r²SCAN gives tetragonal CeRh2B2C in I4/mmm, No. 139 an enthalpy of formation of -0.69 eV/atom.